{"formula": "Bi2Te3-type In2Te3", "sg": "R-3m", "case": "+1.2% uniaxial deformation along [0001]", "xc": "r²SCAN-L", "near-Fermi-level density of states (DOS, window half-width ≈ 0.2 eV) [states/eV per atom]": 0.267}
{"formula": "ordered GaP0.25Sb0.75", "sg": "P3m1", "xc": "PET-OMat-S (machine-learned potential)", "remark": "without LO-TO splitting", "highest optical phonon frequency at Γ [1/cm]": 320}
{"formula": "Cd3Hg5S6Se2", "sg": "P3m1", "xc": "PBEsol", "single-crystal elastic constant C44 [GPa]": 13.35, "νH": 0.375, "isotropic aggregate VP [km s⁻¹]": 3.418, "transverse sound velocity vt of the polycrystalline aggregate [km s⁻¹]": 1.528, "Debye characteristic temperature from elastic data [K]": 173.3}
{"formula": "Ta2NbGeSi5", "sg": "C2", "xc": "HSE06", "remark": "doubtful: it includes the strain energy of another functional's geometry", "formation energy from the elements [eV per atom]": -0.52}
{"formula": "Ba2IrZnO6", "sg": "Fm-3m", "xc": "r2SCAN", "remark": "not the ground state", "calculated band gap [eV]": 0.40}
{"formula": "Pt2Cu5Ag", "sg": "I4/mmm", "xc": "HSE06", "calculated band gap [eV]": 0.00}
{"formula": "ZnIn4N4S", "sg": "R3m", "case": "+2% (0001) biaxial strain", "xc": "r2SCAN", "perpendicular strain ε⊥ along the (0001) normal [%]": -1.281}
{"formula": "Na4Mg2Zn2SbAs3", "sg": "Fmm2", "xc": "HSE06", "crystal density [g/cm³]": 3.716, "mean distance to the closest neighbouring atom [Å]": 2.780, "cell length a [Å]": 9.153, "lattice constant b [Å]": 9.273, "unit-cell edge length c [Å]": 13.01, "mean bond length at the As site for 8-fold coordination [Å]": 2.796}